DFT results

TiSiC2 in P63mc
functional: PBE
calculated Eg: 1.21 eV

WSeS, 2D sheet
functional: LDA
remark: doubtful
electron affinity (EA): 3.52 eV

orthorhombic CuGeO2 in Cmc21, #36, biaxially strained by -2% in the (001) plane
functional: PBE+D3
N(E) within ~0.2 eV of EF: 0.322 states/eV per atom

orthorhombic AgW2 in Fmmm, #69
functional: PBE
volume: 16.6 Å³/atom